| compound | space group | system | method | remark | result |
|---|---|---|---|---|---|
| clean Ge(001)-2×1, strained by −3.0% in its plane | - | reaction BH3(g) → BH2* + H* (dissociative adsorption) at the two atoms of one dimer (bare Ge and bare Ge), 2.41 nm² cell | rev-vdW-DF2//r²SCAN+rVV10 | not checked against measurements; other bonds change too | energy of reaction, from isolated reactants to product -1.17 eV |
| bond scission of adsorbed CH₂C(O)CHC(C)O that gives CHC(O)CHC(C)O* and H* on rhodium (211) | - | - | RPBE//rev-vdW-DF2 | - | forward barrier Ea,fwd, referenced to the adsorbed reactant 1.09 eV |
| CCC(ads) → C2(ads) + C(ads) on Al-terminated Al₃Ta(110) | - | - | rev-vdW-DF2 | not checked against measurements | energy of reaction with all species adsorbed separately 2.12 eV |
| LuSi | Cmcm, no. 63 | silicon interstitial | r²SCAN + transition-state theory with r²SCAN vibrations | this method missed its lab check on diffusion in compounds | lg D of the migrating defect in the [001] direction (c axis), D in cm² s⁻¹, 300 °C -10.5 |